Calculated properties

CdZn$_{2}$Te$_{3}$ (space group Cmc2$_{1}$), (100) facet, d$_{slab}$ = 13.1 Å; HSE06; mean NN distance 2.650 Å; height difference between the highest and lowest nuclei in the film 11.63 Å; minimum distance between any two atoms 2.579 Å